DFT results

formula & space group & system & method & remark & strain energy [meV atom⁻¹] & uniaxial stress (+ tensile, − compressive) [GPa] \\
\hline
SnO & Pmn2₁, no. 31 & +2% axial strain along [001] at fixed cross-section & PET-OMAD-S+D3(BJ) (machine-learned potential) & doubtful: it relaxed to a cell whose proportions differ from the given one's by over 8% & 0.803 & 0.738 \\